GGA-PBEsol gives V<sub>2</sub>STe<sub>2</sub> [#187] (spins alternating (11-20) planes) a magnetic moment of 0.00 μB per atom.
GGA-PBE gives ordered PbZr<sub>0.5</sub>Ti<sub>0.5</sub>O<sub>3</sub> [#99] (+1% uniaxial strain along [110]) a lattice constant a of 5.692 Å, a lattice constant c of 4.389 Å, a density of 7.584 g/cm³, a mean distance to the nearest neighbour of 2.046 Å, a longest distance from Zr to its first shell of neighbours of 2.114 Å and a mean transverse strain of -0.616 %.
HSE06@PBE gives ordered Cs<sub>0.5</sub>Na<sub>0.5</sub>F [#166] a theoretical band gap of 7.52 eV.
LDA gives 2H-WTe<sub>2</sub> [#194] (+1.5% biaxial strain in the (0001) plane) a theoretical band gap of 0.76 eV. As measured, WTe2 (1T', 6-layer polytype) has a band gap of 0.06 eV (quantum spin Hall monolayer on bilayer graphene/6H-SiC, ARPES).
optB88-vdW predicts that Pb5C4Ge [R3m] has a density of states within about 0.2 eV of the Fermi level of 0.189 states/eV per atom.
HSE06@PBE gives LaLuAl2O6 [P4/mmm] (at 3 GPa) a theoretical smallest direct gap of 5.450 eV.
optB86b-vdW gives BiTaTe<sub>4</sub> [#31] (remark: doubtful: it includes the strain energy of another functional's geometry) a formation energy of -0.16 eV per atom.
GGA-PBEsol gives GeTiO2Se [Pmm2] a formation energy of -1.55 eV per atom.
GGA-PBE gives alpha-cristobalite SiO<sub>2</sub> a density of 2.165 g/cm³, a mean distance to the nearest neighbour of 1.625 Å, a lattice constant a of 5.092 Å, a lattice constant c of 7.111 Å and a shortest distance from Si to another atom of 1.625 Å. In experiments on it, the density is 2.26 g/cm³ (cristobalite, X-ray density, phase in fly ash sintered at 1200 C, X-ray diffraction) and a = 4.97, c = 6.94 Å (low-cristobalite).
GGA-PBE gives ordered In<sub>0.8</sub>Al<sub>0.2</sub>P<sub>0.4</sub>As<sub>0.6</sub> [#160] a formation energy of -0.27 eV per atom.
GGA-PBE predicts that WSnS2Te2 [Imm2] has a density of states within about 0.4 eV of the Fermi level of 0.441 states/eV per atom.
GGA-PBEsol gives Ti3VSi4 [Pm] (at 20 GPa) a volume of 12.7 Å³ per atom.
GGA-PBEsol predicts that LiInTe<sub>2</sub> [#160] (remark: without LO-TO splitting) has a highest zone-center phonon of 383 cm⁻¹.
LDA gives ordered GaP<sub>0.5</sub>As<sub>0.5</sub> [#216] a formation energy of -0.34 eV per atom.
GGA-PBEsol predicts that β-HgS has a shear modulus (Hill average) of 15.88 GPa, a Young's modulus (Hill average) of 43.79 GPa, an elastic constant C11 of 71.13 GPa, an elastic constant C12 of 54.69 GPa, an elastic constant C44 of 24.63 GPa and a Poisson's ratio (Hill average) of 0.379. In the lab, it shows a C11 of 81.3 GPa (cubic), a C12 of 62.2 GPa (cubic) and a C44 of 26.4 GPa (cubic).
PBEsol+U gives TiSiO<sub>4</sub> [#216] a theoretical smallest direct gap of 4.407 eV.